First-principles data

DFT-r2SCAN gives an O atom (bonded to 4 Zn; 2.78 Å from the defect) at an O vacancy holding one H (charge -1; as H on metal; the missing O was bonded to 1 In and 3 Zn; nearest metals Zn at 1.8 Å, Zn at 2.2 Å, In at 2.3 Å, Zn at 2.5 Å and Zn at 3.1 Å) in amorphous In-Zn-O with In:Zn = 1:5 (remark: not checked against measurements; a learned potential made the glass; it may ionize in a larger cell; metals trap two of the electrons, and in HSE06 such forms are almost never as stable as charge +1; without the cell's charged background, about 0.2 eV higher per unit of positive charge; with the core hole its sign may differ) an initial-state O 1s core-level binding energy shift relative to the O average in the defect-free film of 0.20 eV and an initial-state contribution to the O 1s binding energy shift, referenced to the same atom with no defect present of -0.17 eV. transition-state theory on HSE06-D3(BJ)//r2SCAN+rVV10 gives the reaction N-H* + Si2H6 → N-SiH3* + SiH4 on amorphous Si3N4 with 4.3 NH2 and 4.3 NH per nm² (1.16 nm² cell, gas at 10 Pa) (remark: not checked against measurements; its edge-sharing tetrahedra may be unusually reactive; one patch of a glass that a learned potential made; the slab has a lower form; with estimated vibrations) a log10 k_des (k_des in s⁻¹) for the gaseous product at 250 °C of 12.5. BEEF-vdW on rev-vdW-DF2 geometries gives an ordered monolayer of the phosphonic acid C12H27O3P (R-PO(OH)2 → RPO3* + H2, R = dodecyl) on bare Co(0001) (4.76 molecules per nm², 1 per cell) (remark: this kind of calculation missed its lab check; such changes were mostly too negative) a ΔWF upon coating of -1.59 eV. CCSD(T)//ωB97X-D3(BJ) predicts that gaseous MgH(iPr) (name: hydrido(isopropyl)magnesium) (remark: not checked against measurements) has a first vertical ionization energy of 8.25 eV, a first adiabatic ionization energy of 7.60 eV, an EA_adiab of 0.19 eV and a vertical detachment energy (VDE) of the anion of 0.62 eV. r2SCAN+rVV10 gives the ligand transfer O* + Hacac → O-H* + acac*, which hands acac to a top Zr atom (originally bonded to 6 O) on pristine monoclinic ZrO2(-111) (1.33 nm² surface cell) (remark: not checked against measurements) a binding energy of the reactant on the surface before reaction (negative if bound) of -1.67 eV, a product energy with respect to the separated reactants of -2.43 eV and a reaction energy (from the separated reactants to the product, in the surface's lowest form found) of -2.66 eV. DFT-r2SCAN gives a Zn atom (bonded to 3 O; to 4 O without the defect; 2.42 Å from the defect) at interstitial H (charge -1; as a hydroxyl; nearest metals Zn at 2.4 Å, Zn at 2.6 Å, Zn at 2.6 Å, Ga at 2.7 Å and In at 2.7 Å) in amorphous phase of In-Ga-Zn-O with 1:1:4 cation stoichiometry (remark: not checked against measurements; a learned potential made the glass; the structure isn't a minimum in HSE06; it may ionize in a larger cell; metals trap two of the electrons, and in HSE06 such forms are almost never as stable as charge +1; without the cell's charged background, about 0.2 eV higher per unit of positive charge; with the core hole its sign may differ) an initial-state Zn 1s core-level binding energy shift relative to the Zn average in the defect-free film of 0.69 eV and an initial-state contribution to the Zn 1s binding energy shift, referenced to the same atom with no defect present of 1.06 eV. DFT-HSE06 predicts that substitutional N on the O site in amorphous In-Ga-O (In:Ga = 1:5) (on a threefold-coordinated O site with Ga (1.85, 1.86 Å) and In (2.18 Å) neighbors in the pristine host) (remark: a learned potential made the glass; not checked against measurements, and a related check on crystals missed; a single hole may be bound too weakly; one site in one model) has an effective correlation energy U of 0.05 eV. harmonic transition-state theory on optB88-vdW//rev-vdW-DF2 gives the reaction CH3N(CH)CCHN(CH2)CH2* → CH3N(C)CCHN(CH2)CH2* + H* on Ni-terminated δ-Ni2Si(100) (axes b < a < c) (remark: the same calculation in rev-vdW-DF2 missed its lab check on barriers) a log10 of the forward rate coefficient in s⁻¹ at 200 °C of 4.7, a log10 of the forward rate coefficient in s⁻¹ at 300 °C of 6.2, a log10 of the forward rate coefficient in s⁻¹ at 400 °C of 7.3 and a log10 of the reverse rate constant in s⁻¹ at 300 °C, per site at unit coverages of 9.8. RPBE//rev-vdW-DF2 gives CH3OH adsorbed on Mo(110) (remark: the same calculation in rev-vdW-DF2 missed its lab check) an E_ads (negative if bound) of -0.27 eV and a formation energy taking CH4(g), H2O(g) and H2(g) as reference states of 1.01 eV. LAK on r2SCAN geometries predicts that a Zn atom (bonded to 3 O; to 4 O without the defect; 3.97 Å from the defect) at interstitial H (charge -1; as a hydroxyl; nearest metals Ga at 2.3 Å, In at 2.4 Å, Ga at 2.4 Å, Ga at 2.6 Å and In at 3.0 Å) in amorphous-phase InGaZnO4 (remark: such values missed their lab check; a learned potential made the glass; metals trap two of the electrons, and in HSE06 such forms are almost never as stable as charge +1; includes a lasting rearrangement of the glass) has a zinc-67 quadrupolar coupling C_Q of -45.9 MHz. r2SCAN with HSE06 band edges gives Mo on Mg's site in rutile MgF2 (P42/mnm) (remark: less sure for a partly filled d or f shell; the host's gap may be too narrow) a donor level (+1/0) above Ev of 7.14 eV and a donor level (+1/0) below Ec of 2.33 eV. DFT-r2SCAN predicts that an O atom (neighbours Ga at 1.86 Å (which has 3 O), Ga at 1.88 Å (4 O), Zn at 1.95 Å (4 O); 3.01 Å from the defect) at an O vacancy (charge +1; the missing O was bonded to 1 Ga and 2 Zn; nearest metals Ga at 1.6 Å, Zn at 1.8 Å, Zn at 2.3 Å, Ga at 3.1 Å and Ga at 3.5 Å) in amorphous Ga-Zn-O with Ga:Zn = 1:1 (remark: a learned potential made the glass; this form is never the stable one in HSE06) has a spin-up minus spin-down s-electron count in the atomic PAW sphere of 0.004 electrons and a np↑ − np↓ within the atomic PAW sphere of 0.088 electrons. optB88-vdW//r2SCAN+rVV10 gives (cyclopentadienyl)tris(dimethylamido)hafnium adsorbed on Cu2O(100) with 5.6 bridging OH/nm² (model of native copper oxide) (1.43 nm² supercell) (remark: not checked against measurements) a molecular E_ads, negative for exothermic adsorption of -1.26 eV. RPBE ΔSCF on r2SCAN+rVV10 geometries predicts that an O atom (bonded to S, and to Ti of the surface) of intact adsorbed MeSO3H on bare TiN(100) (coverage 0.86 per nm²) (remark: not checked against measurements; at best metastable, as a reacted form is lower) has a core-level O 1s binding-energy shift (relative to O bonded to S in gaseous MeSO3H, after adding the adsorbate-free surface's work function) of -1.77 eV. r2SCAN+rVV10 predicts that a freestanding (100)-oriented film of TiO2 in the α-PbO2 structure (Pbcn, 2 cation layers thick) (clean slab, indexed to a 4.5 × 5.5 × 4.9 Å bulk cell) (remark: not checked against measurements; the film left that phase as it relaxed, and what it became depends on the search) has a mean bond length of surface oxygen with 2 cation neighbours of 1.81 Å, an avg. Bader charge of surface O (CN = 2) of -1.04 e, a mean bond length of surface oxygen with 3 cation neighbours of 1.95 Å and an avg. Bader charge of surface O (CN = 3) of -1.20 e. DFT-r2SCAN predicts that an O atom (bonded to 3 In and 1 Ga at 1.88 to 2.36 Å) in amorphous phase of In-Ga-Zn-O with 1:1:2 cation stoichiometry (defect-free, melt-quenched sample 2) (remark: such values missed their lab check; a learned potential made the glass) has a ¹⁷O quadrupole coupling constant (C_Q) of 1.63 MHz and a ηQ of 0.58. ωB97M-V//ωB97X-D3(BJ) predicts that the gas-phase dissociation PhOMe⁻ (in loosely held pieces) → Ph + OCH3⁻ (parent molecule: anisole) (remark: not checked against measurements; the ion is at best metastable) has a D(0 K) of 2.41 eV. HSE06 ΔSCF on r2SCAN geometries predicts that a N interstitial in zinc-blende GaAs (charge +1, atom: N with 1 Ga at 1.87 Å and 2 As at 1.90 Å, part of the defect) (remark: such values missed their lab check; one k-point can split like atoms by about 0.3 eV) has a N 1s core-level binding energy shift relative to substitutional N on the As site in charge state 0 of -0.20 eV. r2SCAN with semicore states predicts that an In atom (bonded to 6 O at 2.09 to 2.30 Å) in amorphous In-Ga-O with In:Ga = 3:1 (defect-free, melt-quenched sample 1) (remark: such values missed their lab check, which had only other elements; a learned potential made the glass) has a QCC C_Q for In-115 of 132 MHz. ωB97M-V/SMD//B3LYP-D4 predicts that the SiF3-OSiH3 + HF2⁻ + NH4⁺ reaction (aqueous, Si-O cleavage, SiO2 cluster model) (microsolvated by 3 additional H2O, c(preassociated etchant) = 1 mol/L, associative path) (remark: this method missed its lab check) has an E_elec(RC) rel. to isolated reactants of -34.7 kJ/mol, a ΔE_elec of TS1 (Si–F formation, H transfer) vs. separated reactants of -37.1 kJ/mol, an electronic energy of adduct IM1 with respect to the separated reactants of -84.6 kJ/mol, an electronic energy of the second transition state relative to the separated reactants (Si-F forms and 3 H transfers) of -63.8 kJ/mol, a ΔEel(separated reactants → adduct IM2) of -115.2 kJ/mol and a third-step (Si–O bond scission) transition-state electronic energy relative to the reactants at infinite separation of -85.5 kJ/mol. transition-state theory on rev-vdW-DF2//r2SCAN+rVV10 predicts that the reaction aniline → NHPh* + H* (by N-H scission, opening one of the surface's Si-O bonds) on dried a-SiO2 with strained, exposed Si sites and 1.4 free OH/nm² (1.45 nm² slab cell, gas phase at 10 Pa) (remark: this method missed its lab check on sticking probabilities; one patch of a glass that a learned potential made; the slab has a lower form) has an Arrhenius parameter Ea for the rate constant from the adsorbed state at 250 °C of 0.53 eV, a log10 of the forward rate constant from the adsorbed state (s⁻¹) at 250 °C of 8.0, a log10 of the reverse rate constant in s⁻¹ at 250 °C of 5.3 and a log10 of the forward rate per site in s⁻¹ at 250 °C, ignoring the reverse reaction of 4.4. transition-state theory with Eckart tunneling on PBE0-D3(BJ)//ωB97X-D3(BJ) predicts that the gas-phase formation of W(C2H5)Cl4 and Zn(C2H5)Cl from WCl5 and Zn(C2H5)2 via ligand exchange (remark: not checked against measurements; overstated, as the saddle lies below the reactants; strong spin-orbit coupling is left out) has a log10 of the bimolecular rate constant in cm³/(molecule·s) at 100 °C (high-pressure limit) of -13.1, a log10 of the bimolecular rate constant in cm³/(molecule·s) at 200 °C (high-pressure limit) of -13.7, a log10 of the bimolecular rate constant in cm³/(molecule·s) at 300 °C (high-pressure limit) of -14.1 and a log10 of the bimolecular rate constant in cm³/(molecule·s) at 400 °C (high-pressure limit) of -14.3. DFT-r2SCAN predicts that an In atom (bonded to 6 O; 3.93 Å from the defect) at interstitial H (charge -1; as H on metal; nearest metals Zn at 1.7 Å, In at 1.8 Å, Zn at 2.5 Å, In at 2.8 Å and Zn at 3.3 Å) in amorphous In-Zn-O with In:Zn = 1:1 (remark: such values missed their lab check, which had only other elements; a learned potential made the glass; usually not the lowest form at this charge) has a QCC C_Q for In-115 of 174 MHz and a ηQ of 0.54. PBE0-D3(BJ)//ωB97X-D3(BJ) gives the gas-phase dissociative electron attachment e⁻ + Ru(allyl)(cod) → Ru(cod) + allyl⁻ (cod: 1,5-cyclooctadiene) (remark: not checked against measurements) a 0 K thermochemical threshold energy of 2.33 eV.